DFT results

## O$_{5}$Sr$_{2}$Zn$_{3}$ (space group Amm2)
r2SCAN results
bulk modulus B: 100 GPa

## Sb2AsSe2 (space group C2/m)
r²SCAN+rVV10 results
bulk modulus B: 12 GPa

## HgSe$_{4}$SnTl$_{2}$ (space group I$\bar{4}$2m)
r²SCAN+rVV10 results
bulk modulus B: 31 GPa

## Ca2Ni2Zn (space group Immm)
r²SCAN+rVV10 results
bulk modulus B: 68 GPa

## Si$_{2}$Yb (space group P6/mmm)
r2SCAN results
bulk modulus B: 80 GPa

## AsSc$_{3}$Te$_{2}$ (space group R$\bar{3}$m)
PBEsol results
bulk modulus B: 78 GPa

## SD-Li$_{2}$NO$_{2}$P
r²SCAN+rVV10 results
bulk modulus B: 98 GPa

## Au$_{3}$Nb (space group P4/mmm)
r2SCAN results
bulk modulus B: 166 GPa

## Cu$_{4}$Ge$_{4}$Sm$_{3}$ (space group Immm)
r2SCAN results
bulk modulus B: 103 GPa

## SmNbRu2 (space group P4/mmm)
r2SCAN results
bulk modulus B: 160 GPa

## Be$_{3}$Co$_{4}$Ti (space group P4/mmm)
r2SCAN results
bulk modulus B: 209 GPa

## O$_{10}$Sn$_{3}$Ti$_{2}$ (space group Cmm2)
r²SCAN+rVV10 results
bulk modulus B: 223 GPa

## Sc$_{4}$Se$_{3}$Tl (space group R$\bar{3}$m)
r2SCAN results
bulk modulus B: 81 GPa

## AuCdRb$_{2}$ (space group R3m)
r²SCAN+rVV10 results
bulk modulus B: 9 GPa

## Al$_{2}$Ca$_{3}$Ge$_{2}$ (space group Immm)
r2SCAN results
bulk modulus B: 51 GPa

## Ir$_{3}$Y$_{5}$ (space group P4/ncc)
r2SCAN results
bulk modulus B: 89 GPa

## orthorhombic Ca$_{2}$Si
r2SCAN results
bulk modulus B: 39 GPa

## As$_{2}$Rb$_{2}$Sn (space group Ibam)
r²SCAN+rVV10 results
bulk modulus B: 21 GPa

## Br$_{4}$CaRb$_{2}$ (space group I4/mmm)
r²SCAN+rVV10 results
bulk modulus B: 18 GPa

## AlBeTa$_{4}$ (space group I422)
r²SCAN+rVV10 results
bulk modulus B: 198 GPa

## BiKO$_{2}$ (space group C2/c)
r²SCAN+rVV10 results
bulk modulus B: 38 GPa

## Nd$_{5}$Te$_{6}$ (space group C2/m)
r2SCAN results
bulk modulus B: 47 GPa

## Al$_{4}$Cu$_{2}$LaSi (space group Pmm2)
r²SCAN+rVV10 results
bulk modulus B: 96 GPa

## Ca$_{2}$Pd$_{6}$Sb (space group C2/m)
r2SCAN results
bulk modulus B: 107 GPa